Simulation summary

* m-hafnia, indium on the hafnium site complexed with zirconium on the hafnium site, charge +1, spin 1, about C1 symmetry, nucleus: O with 2 Hf at 2.07 to 2.10 Å and 1 In at 2.08 Å, 2.77 Å from the atom with the most spin: HSE06 ¹⁷O principal hyperfine coupling constant (smallest in magnitude) -0.56 MHz, ¹⁷O principal hyperfine coupling constant (middle by magnitude) -6.89 MHz, largest-magnitude principal value of the ¹⁷O hyperfine tensor -13.1 MHz, core-polarisation term of the isotropic ¹⁷O HFCC 5.09 MHz
* baddeleyite (zirconium dioxide), chlorine on the oxygen site complexed with the fluorine interstitial, charge +1, spin 1/2, on the O site with 3 Zr at a mean 2.09 Å, about C1 symmetry, nucleus: O with 3 Zr at 2.04 to 2.14 Å, 2.57 Å from the atom with the most spin: HSE06 (remark: this charge is never the stable one) ¹⁷O principal hyperfine coupling constant (smallest in magnitude) -1.87 MHz, ¹⁷O principal hyperfine coupling constant (middle by magnitude) -1.91 MHz, largest-magnitude principal value of the ¹⁷O hyperfine tensor -14.1 MHz, core-polarisation term of the isotropic ¹⁷O HFCC 3.17 MHz
* α-aluminum oxide [R$\bar{3}$c, #167], gallium on the aluminum site complexed with zinc on the aluminum site, charge +1, spin 1, about C1 symmetry, nucleus: O with 3 Al at 1.89 to 1.96 Å and 1 Zn at 2.07 Å, 2.63 Å from the atom with the most spin: HSE06 (remark: HSE06, which gave the structure, may spread the hole too far) ¹⁷O principal hyperfine coupling constant (smallest in magnitude) 6.34 MHz, ¹⁷O principal hyperfine coupling constant (middle by magnitude) 9.02 MHz, largest-magnitude principal value of the ¹⁷O hyperfine tensor -63.5 MHz, core-polarisation term of the isotropic ¹⁷O HFCC 20.9 MHz